Calculated properties

crystal & symmetry & system & functional & E_form [eV per atom] \\
\hline
Cs4CdBi2 & #166 & - & r2SCAN+rVV10 & -0.51 \\
Th2Ir2In & #127 & - & DFT-r2SCAN & -0.93 \\
CaPt4Ga2 & #140 & no spin & DFT-r2SCAN & -0.73 \\
Lu3Hf4Nb3O20 & #2 & - & r2SCANh & -3.58 \\
ZrCuSiP & P4/nmm & - & DFT-r2SCAN & -0.79 \\
KAgTe2 & P4/mbm & - & HSEsol & -0.44 \\
CuCr2O7 & Cmcm & - & r2SCAN+U & -1.43 \\
chromium(III) arsenite & #62 & - & r2SCAN+U & -1.73 \\
CrVTe2I & #62 & - & DFT-r2SCAN & -0.57 \\
CdPd2F6 & #31 & - & DFT-r2SCAN & -1.70 \\
Sc4(SO3)(SO4)5 & P1 & - & DFT-r2SCAN & -2.21 \\
CeTi2Si2C & P4/mmm & - & DFT-PBE & -0.76 \\